First-principles data

IrHfGe (Pnma), r2SCAN-relaxed structure, b < a < c by DFT-PBEsol => ballistic conductance per unit area across the (001) plane 0.445 ×10¹⁵ S/m², ballistic conductance per unit area across the (100) plane 0.362 ×10¹⁵ S/m², ballistic conductance per unit area across the (010) plane 0.372 ×10¹⁵ S/m², ballistic conductance per unit area across the (110) plane 0.363 ×10¹⁵ S/m², ballistic conductance per unit area across the (101) plane 0.414 ×10¹⁵ S/m², ballistic conductance per unit area across the (011) plane 0.409 ×10¹⁵ S/m²
gaseous LaOBr, name: bromooxolanthanum by ωB97X-D3(BJ) => harmonic vibrational frequency of mode 1 of 3 (ascending order) 115 cm⁻¹, harmonic vibrational frequency of mode 2 of 3 (ascending order) 232 cm⁻¹, harmonic vibrational frequency of mode 3 of 3 (ascending order) 820 cm⁻¹
perovskite SrTiO3, (111) film at 0% biaxial strain, space group R3c, pseudocubic axes a ≤ b ≤ c, single domain at 0 K and fixed strain by r2SCAN+rVV10 with PBEsol's Born charges and ε∞ (remark: this method missed its lab check; functionals disagree on whether it's polar; seems to include a switch that may be irreversible; the cell is polar, so this may be a frozen ferroelectric's response; its symmetry isn't settled; omits the quantum motion that keeps real SrTiO3 non-polar) => effective out-of-plane k value over ±1 MV/cm 302, field-induced polarization perpendicular to the film at 1 MV/cm, for the stiffer field polarity 12.69 μC/cm2, capacitive energy density at 1 MV/cm (E ⊥ film plane, stiffer bias direction) 5.09 J/cm³
NH₂/NH-terminated β-Si₃N₄(0001) (6.0 NH₂ nm⁻², 6.0 NH nm⁻²), band of the scissor of NH2 bonded to Si (2 modes per cell) at the reacting site before the step N-H* + SiMe2(NMe2)2 → N-SiMe(NMe2)2* + CH4, supercell cross-section 1.5 nm² by r2SCAN+rVV10 (remark: such values missed their lab check in r2SCAN+rVV10) => harmonic wave number of the lowest-energy mode in the band 1525 cm⁻¹, harmonic vibrational frequency of the band's highest mode 1530 cm⁻¹
gaseous IrCl2⁺, quintet, cation of: iridium dichloride by B2GP-PLYP-D3(BJ)//ωB97X-D3(BJ) (remark: the singlet is spin-contaminated, so the true gap may differ much) => ΔE(quintet → singlet) excluding zero-point energy 0.41 eV
hydroxylated monoclinic HfO₂(001) with 7.6 bridging OH/nm², reaction O-H* + Ti(OiPr)4 → O-Ti(OiPr)3* + iPrOH (first ligand exchange), periodic surface cell, 1.06 nm² by r2SCAN+rVV10 (remark: this method missed its lab check on barriers; a lower path may exist; crowded by its periodic images) => E_a from the adsorbed state 0.39 eV, apparent activation energy (TS relative to the separated reactants) -2.13 eV, reverse activation barrier measured from the adsorbed final state 0.59 eV
wurtzite GaN, interstitial hydrogen next to the nitrogen vacancy, charge-state-specific ground-state geometry by DFT-HSE06 (remark: not checked against measurements) => algebraically smallest eigenvalue of P_ij, the elastic dipole tensor, in the 0 charge state (positive if the crystal expands) -3.2 eV, P_2 (q = 0), elastic dipole tensor eigenvalue with P_1 ≤ P_2 ≤ P_3 (positive for expansion) 0.4 eV, largest principal value of the elastic dipole tensor in charge state 0 (positive for lattice expansion) 10.1 eV
4H-SiC (P63mc), Cu on Si's site, on the 2b site with 4 C neighbours at a mean 1.89 Å by DFT-HSE06 => distance between Cu and its nearest neighbor C in the -2 charge state 2.01 Å, magnitude of the Cu displacement from its lattice site for defect charge -2 0.01 Å, distance between Cu and its nearest neighbor C in the -3 charge state 2.04 Å, magnitude of the Cu displacement from its lattice site for defect charge -3 0.01 Å